At the optB88-vdW//r²SCAN+rVV10 level, an inhibitor layer of (3-aminopropyl)triethoxysilane (bound by APTES + H* → SiC7H18NO2* + C2H6O) on methylated amorphous SiO2 (a model of SiOCH), with 2.8 Si-CH3 and 1.4 OH per nm² (1.45 nm² cell) (remark: r2SCAN+rVV10 missed its lab check on layers' densities and losses; another form might fill its gaps; one patch of a glass that a learned potential made; the slab may have a lower form; this layer may not form) shows a saturation coverage, until sites run out or further molecules gain over 0.6 eV less than the first of 0.7 molecules per nm².